Simulation summary

ordered Mg0.5Zn0.5O (space group P3m1) by DFT (PBE) (remark: without LO-TO splitting) => top optical phonon 584 cm⁻¹
ordered Ba0.5Ca0.5NbO3 (space group P4/mmm), +0.75% biaxial strain in the (110) plane by DFT (PBEsol) => lattice constant a 4.034 Å, lattice constant c 8.116 Å, density 5.775 g/cm³, mean distance to the nearest neighbour 2.171 Å, shortest distance from Ca to its first shell of neighbours 2.799 Å, longest distance from Ca to its first shell of neighbours 2.873 Å
TiNbO4 (space group P-4m2) by DFT (PBEsol) => volume 10.1 Å³ per atom
MnFe4 (space group I4/mmm), -1% biaxial strain in the (001) plane by CHGNet 0.3.0 (machine-learned potential) => energy relative to the unstrained cell 0.139 meV/atom, mean in-plane stress, positive in tension -0.299 GPa